First-principles data

According to PBE, the neutral strontium vacancy (V<sub>Sr</sub>) in trigonal strontium calcium fluoride Sr<sub>2</sub>CaF<sub>6</sub> [P-3m1, no. 164] (36-atom cell) has a computed widest gap near the Fermi level of 7.398 eV and a computed gap between filled and empty levels of 0.000 eV.
According to PBEsol, BaSrZrTiO6 [Pmm2] (remark: doubtful: it includes the strain energy of another functional's geometry) has an energy of formation of -3.29 eV per atom.
According to PBEsol, a (001) slab of PdF2-type MgF<sub>2</sub> (5.0 Å film) has an ionization potential of 8.32 eV.
At the PBE level, orthorhombic ordered Si<sub>0.125</sub>Ge<sub>0.875</sub> [Amm2, no. 38] shows a lattice constant a of 4.061 Å, a lattice constant b of 8.102 Å and a lattice constant c of 11.43 Å.
According to PBE, a freestanding sheet of rhombohedral ordered PtS<sub>0.5</sub>Te<sub>0.5</sub> [R3m, no. 160] (3 layers) has a density of states within about 0.2 eV of the Fermi level of 0.519 states/eV per atom.
At the PBEsol level, the neutral carbon vacancy (V<sub>C</sub>) (site 5 of 5) in monoclinic Ge<sub>5</sub>Si<sub>2</sub>C<sub>5</sub> [Pm, no. 6] (24-atom cell) shows a density of states within about 0.4 eV of the Fermi level of 0.152 states/eV per atom.
At the EAM (force field) level, CoPt2Ni [Pmmm] shows a shear modulus (Hill average) of 60.90 GPa, a Young's modulus (Hill average) of 167.5 GPa and a Poisson's ratio (Hill average) of 0.375.
At the SevenNet-l3i5 (machine-learned potential) level, copper at the ruthenium position (Cu<sub>Ru</sub>) in tetragonal lanthanum ruthenium aluminum boride LaRu<sub>2</sub>Al<sub>2</sub>B [P4/mmm, no. 123] (1 in 8) shows a substitution energy of 1.19 eV.
At the r2SCAN level, a (11-20) slab of rhombohedral aluminum bismuth oxide AlBiO<sub>3</sub> [R-3, no. 148] (10.1 Å film) shows an ionization potential of 6.02 eV.
At the rev-vdW-DF2 level, Cl substituting for S (site 1 of 3) in NbSnS3Se [P3m1] (8.33% Cl) (remark: doubtful) shows a density of states within about 0.4 eV of the Fermi level of 0.360 states/eV per atom.
According to HSE03, β-Si<sub>3</sub>N<sub>4</sub> has a computed band gap of 5.50 eV. In experiments on Si3N4 (amorphous), the band gap is 5.0 eV (298 K).
At the PBE+D3(BJ) level, phosphorus at the selenium position (P<sub>Se</sub>) (3-fold site) in rhombohedral Sc<sub>2</sub>Se<sub>2</sub>Te [R3m, no. 160] (under -1% of biaxial strain in the (0001) plane, 25% P) (remark: doubtful) shows a net spin moment of the cell of 0.306 μB and a largest spin moment on one atom of 0.086 μB.
At the PBEsol level, a (110) slab of D03 Fe<sub>3</sub>Ga (8.0 Å film) shows a computed band gap of 0.00 eV.
At the PBE level, BaCo2As2O8 [R-3] shows an energy of formation of -1.45 eV per atom.
According to PBE, nitrogen at the oxygen position (N<sub>O</sub>) (site 1 of 2) in tetragonal rubidium tantalum oxide Rb<sub>3</sub>TaO<sub>8</sub> [I-42m, no. 121] (1 in 16) has a net spin moment of the cell of 1 μB and a largest spin moment on one atom of 0.745 μB.
At the PBEsol level, indium at the germanium position (In<sub>Ge</sub>) in B20 CoGe [P2<sub>1</sub>3, no. 198] (1 in 16) (remark: doubtful) shows a net spin moment of the cell of 0.463 μB and a largest spin moment on one atom of 0.043 μB.
At the r2SCAN+rVV10 level, a (001) slab of tetragonal aluminum scandium nitride AlSc<sub>2</sub>N<sub>3</sub> [I4/mmm, no. 139] (6.5 Å film) shows a computed smallest direct gap of 1.165 eV.
According to PBEsol, monoclinic YScSi<sub>2</sub>O<sub>7</sub> [C2, no. 5] has a mean distance from Sc to its 6 nearest neighbours of 2.114 Å and a mean distance from Y to its 6 nearest neighbours of 2.266 Å.
At the PBEsol level, a film with its surfaces parallel to the (001) planes of hafnium oxide HfO<sub>2</sub> (about 8 Å thick) shows a lattice constant a of 5.078 Å, a lattice constant b of 5.157 Å, a mean distance to the nearest neighbour of 1.987 Å and a height between the outermost atoms of 7.191 Å.
According to r2SCAN, monoclinic TiGeSi [C2/c, no. 15] has an energy of formation of -0.44 eV per atom.
At the PBEsol level, the neutral hydrogen vacancy (V<sub>H</sub>) in rock-salt LiH (54-atom cell) shows a net spin moment of the cell of 1 μB and a largest spin moment on one atom of 0.015 μB.
According to r2SCAN+D3(BJ)-ATM, monoclinic YScTaNbO<sub>8</sub> [P2, no. 3] has an energy of mixing from YScTa2O8 and YScNb2O8 in the P2 structure of 1.253 meV/atom.
According to PBEsol, boron at the silicon position (B<sub>Si</sub>) (next to 3 Si and 1 Sn) in rhombohedral ordered Sn<sub>0.25</sub>Si<sub>0.75</sub> [R3m, no. 160] (1 in 21) has a substitution energy of 0.91 eV.
At the PBEsol+D3 level, a freestanding sheet of rhombohedral ordered InTe<sub>0.5</sub>Se<sub>0.5</sub> [R3m, no. 160] (3 layers) (remark: doubtful) shows an electron affinity of 4.45 eV.
According to PBE, Ge substituting for Al in wurtzite AlAs [P63mc] (1 in 18) (remark: doubtful) has a net spin moment of the cell of 0.430 μB and a largest spin moment on one atom of 0.049 μB.
According to r2SCAN, Al substituting for Si (site 9 of 9) in GeSi9 [R3m] (1 in 36) (remark: doubtful: it includes the strain energy of another functional's geometry) has a substitution energy of 0.99 eV.
According to AM05, kappa-Fe3AlC [Pm-3m] has a net moment of 0.34 μB per atom.
According to LDA, a (100) slab of tetragonal calcium palladium arsenide CaPd<sub>2</sub>As<sub>2</sub> [I4/mmm, no. 139] (6.4 Å film) (remark: doubtful) has a work function of 4.26 eV.
According to PBE, a (111) slab of L12 Pt<sub>3</sub>Zn [Pm-3m, no. 221] (8.9 Å film) (remark: doubtful: it includes the strain energy of another functional's geometry) has a surface energy of 1.33 J/m².
At the MACE-MPA-0 (machine-learned potential) level, sulfur at the phosphorus position (S<sub>P</sub>) (site 2 of 3) in rhombohedral ordered AlP<sub>0.75</sub>As<sub>0.25</sub> [R3m, no. 160] (1 in 12) shows a substitution energy of -0.24 eV.
At the r2SCAN+rVV10 level, a (010) slab of modderite (CoAs) (3.5 Å film) shows a net moment of 0.13 μB per atom.
At the HSE06@PBE level, the (110) surface of zinc-blende InP [F-43m] (8.3 Å film) shows a computed band gap of 1.97 eV. In experiments on bulk InP (F-43m), the band gap is 1.35 eV (300 K).